Calculated properties

MnAl2Ge, (001) film, about 8 Å thick (on the ordered crystal's own axes), with In for the outermost Al / hybrid DFT (HSE06) (remark: doubtful) / electron work function 4.13 eV
Ni2SnSb (Pbcm), (100) surface, 7.9 Å film / DFT-PBEsol / electron work function 4.63 eV
(001)-oriented Zn5MnHf6 surface (Immm, #71), 13.7 Å film / HISS / electron work function 4.53 eV
(100)-oriented NiSrAs2 surface (Cmcm, #63), 8.7 Å film / vdW-DF / electron work function 2.90 eV
(110)-oriented Rh4MnHf5 surface (P4/mmm, #123), 9.0 Å film / DFT (r2SCAN) / electron work function 3.98 eV
(100)-oriented Zr2BN surface (Cmcm, #63), 8.3 Å film / hybrid DFT (HSE06) / electron work function 3.51 eV
LaCo2Zn5 (Immm), (010) surface, 10.8 Å film / r2SCAN+rVV10 / electron work function 4.11 eV
SrCaSi4 (I-4m2), (100) surface, 6.5 Å film / DFT (LDA) / electron work function 3.32 eV
(001)-oriented Ga2Pd3Mg3 surface (Cmcm, #63), 6.5 Å film / hybrid DFT (HSE06) / electron work function 4.27 eV
Ni3AgSn2Sb (Cm), (010) surface, 8.2 Å film / DFT (r2SCAN) / electron work function 4.60 eV
(11-20)-oriented CoIrNb surface (P63/mmc, #194), 8.4 Å film / DFT (LDA) / electron work function 4.93 eV
SrCuPtGe2 (I-4m2), (100) surface, 8.6 Å film / hybrid DFT (HSE06) / electron work function 3.80 eV
YbCu2Si2 (I4/mmm), (100) surface, 7.8 Å film / hybrid DFT (HSE06) / electron work function 4.16 eV
(10-10)-oriented SnTiZr surface (P-62m, #189), 12.9 Å film / DFT-PBEsol / electron work function 3.87 eV
CaGa2Al (Pnma), (001) surface, 5.6 Å film / DFT (r2SCAN) / electron work function 3.77 eV
Sc2Au4ZnGa (R-3m), (11-20) surface, 9.2 Å film / DFT (r2SCAN) / electron work function 4.20 eV
LaPt, (110) film, about 13 Å thick / HISS / electron work function 3.17 eV
(010)-oriented GaIn2Mg3 surface (Cmmm, #65), 13.6 Å film / DFT-PBEsol / electron work function 3.88 eV
MoPt5 (P-62m), (10-10) surface, 12.4 Å film / hybrid DFT (HSE06) / electron work function 5.31 eV
(100)-oriented Al4CuPt surface (C2/m, #12), 13.4 Å film / r2SCAN+D3(BJ)-ATM / electron work function 4.31 eV
AlAu2, thin (110)-oriented layer, about 8 Å thick, with In for the outermost Al / hybrid DFT (HSE06) / electron work function 4.15 eV
(001)-oriented Al3Ru surface (P42/mnm, #136), 9.8 Å film / DFT (LDA) / electron work function 3.89 eV
(100)-oriented Pt3Rh surface (I4/mmm, #139), 9.7 Å film / WC / electron work function 5.58 eV
(11-20)-oriented VHfCr2N4 surface (R3m, #160), 7.6 Å film / DFT (r2SCAN) (remark: doubtful) / electron work function 3.92 eV